We ran SOGGA on a Te-for-P substitution (site 2 of 3) in Al5P3AsSb (R3m, rhombohedral) (1-in-12 replacement) and found that its computed HOMO-LUMO energy gap ΔEHL is 0.000 eV.
When a neutral Bi vacancy (site 1 of 2) in a sheet of Bi2O2BrI (24-atom cell) is calculated with r2SCAN (remark: doubtful), the total spin moment ms of the cell is 0.126 μ_B and the largest atomic spin magnetic moment is 0.041 μ_B.